Calculated properties

cyclo[CCH2CH2CHCHCH2CH2CH] adsorbed on Ir(111) precovered with 5.0 O per nm², lateral cell area: 1.61 nm²; rev-vdW-DF2; d(C_ads–Ir_surf), shortest: 2.09 Å; longest C-C bond length in the adsorbate: 1.56 Å
cyclic surface species cyclo[C(CCH)CHCHCHCH] on the mixed aluminum/iridium-terminated IrAl(110) face; rev-vdW-DF2; d(C_ads–Ir_surf), shortest: 2.08 Å; d(C_ads–Al_surf), shortest: 2.24 Å; longest C-C bond length in the adsorbate: 1.51 Å